4H-SiC (space group P6_3mc), tungsten at an interstitial site, net magnetization 1 μB (q = +1), 0 μB (q = 0) by r2SCAN meta-GGA → mass-weighted atomic displacement between the relaxed +1 and 0 charge states 1.32 amu^½ Å, largest atomic displacement between the +1 and 0 charge states 0.10 Å